Calculated properties

α-quartz SiO2 [P3221], Mg on Si's site next to a vacancy of O, net spin 0 μB at charge 0 and 1 μB at charge -1, in a metastable form at charge -1 | r2SCAN meta-GGA (remark: from an extrapolated curve; such values missed their lab check) | relaxation energy (charge -1, from the geometry of charge 0) 3.35 eV
sapphire (Al<sub>2</sub>O<sub>3</sub>), substitutional tellurium on the oxygen site, μ<sub>tot</sub>(q = 0) = 0 μB, μ<sub>tot</sub>(q = -1) = 1 μB | HISS (remark: one charge is never the lowest (negative U); from an extrapolated curve; such values missed their lab check) | relaxation energy (charge -1, from the geometry of charge 0) 3.52 eV
hexagonal La<sub>2</sub>O<sub>3</sub>, substitutional carbon on the lanthanum site, total magnetic moment 1 μB for q = -2 and 2 μB for q = -3, metastable configuration at q = -2 | r2SCAN meta-GGA (remark: one charge is never the lowest (negative U); the same atoms are lower as another defect; such values missed their lab check) | relaxation energy (charge -2, from the geometry of charge -3) 1.19 eV | Huang Rhys factor (charge -2, from the geometry of charge -3) 46 | effective phonon energy (charge -2, along the -2/-3 configuration coordinate) 22 meV | relaxation energy (charge -3, from the geometry of charge -2) 1.09 eV | Huang Rhys factor (charge -3, from the geometry of charge -2) 31 | effective phonon energy (charge -3, along the -2/-3 configuration coordinate) 30 meV
MgO [Fm-3m], Os on Mg's site, net spin 1 μB at charge +1 and 0 μB at charge 0 | HSE06 hybrid DFT (remark: such values missed their lab check) | relaxation energy (charge +1, from the geometry of charge 0) 1.17 eV | Huang Rhys factor (charge +1, from the geometry of charge 0) 14 | effective phonon energy (charge +1, along the +1/0 configuration coordinate) 78 meV | relaxation energy (charge 0, from the geometry of charge +1) 1.20 eV | Huang Rhys factor (charge 0, from the geometry of charge +1) 15 | effective phonon energy (charge 0, along the +1/0 configuration coordinate) 76 meV